Simulation summary

## W$_5$Mo$_4$ intermetallic in C2/m
HSE results
near-Fermi-level density of states (DOS, window half-width ≈ 0.2 eV): 0.358 states/eV per atom

## In$_3$GaP$_2$Sb$_2$ in R3m, +3.6% biaxial strain in (0001), no Poisson relaxation
r²SCAN results
near-Fermi-level density of states (DOS, window half-width ≈ 0.2 eV): 0.030 states/eV per atom
ΔE vs. the undeformed cell: 28.73 meV atom⁻¹
average in-plane stress (tensile positive): 4.082 GPa